orthorhombic Bi2TeO5(100) with a cubic Pt(100) overlayer by r²SCAN+rVV10 (remark: this method failed a lab check: work of separation) => work of separation 1.22 J/m²
Cmcm SnSe(010) on P63mc AlN(10-10) by r²SCAN+rVV10 with HSE06 band edges => valence offset (film less substrate) 2.32 eV, conduction offset (film less substrate) -2.84 eV
Ta(110) bonded to TiO2-terminated SrTiO3(001) by r²SCAN+rVV10 (remark: this method failed a lab check: a work of adhesion's change between two substrates) => work of separation 2.73 J/m², work of adhesion (at most twice the metal's surface energy) 2.73 J/m², contact angle 92.6 degrees
film of SiO2(001) [P41212] on orthorhombic InGaN2(010) [wurtzite (10-10)] by r²SCAN+rVV10 with HSE06 band edges => valence offset (film less substrate) -2.81 eV, conduction offset (film less substrate) 3.15 eV
film of tetragonal LuPO4(100) on cubic Ge(111) by r²SCAN+rVV10 with HSE06 band edges => valence offset (film less substrate) -4.59 eV, conduction offset (film less substrate) 3.03 eV
orthorhombic LaFeO3(100) with a cubic Ag(110) overlayer by r²SCAN+rVV10 (remark: this method failed a lab check: work of separation) => work of separation 1.02 J/m²
tetragonal TiMo7(211) slab [P4/mmm] by r2SCAN => work function 3.77 eV
P63/mmc Nd(0001) on P63/mmc RhTe(10-10) by r²SCAN+rVV10 => work of separation 2.85 J/m², shortest distance across 3.00 Å, contact potential -1.47 eV